Task: estimate the SevenNet-0+D3(BJ) (machine-learned potential) result for W2CaBaS8 (I-4) (remark: doubtful: the cell and its end members may not have kept one structure).
Answer: energy of mixing from BaWS4 and CaWS4 in the I41/a structure 9.840 meV/atom